Calculated properties

formula & symmetry & system & functional & remark & substitutional energy [eV] \\
\hline
monoclinic In$_{2}$Al$_{2}$PSb$_{3}$ & Pm & Sn-on-Sb substitution (site 1 of 3), on 1 of 12 sublattice sites & DFT-HSE06 & doubtful & 1.02 \\
tetragonal Cu$_{2}$AsO$_{4}$ & I4$_{1}$/amd & P-on-As substitution, on 1 of 4 sublattice sites & DFT-r2SCAN & - & -3.56 \\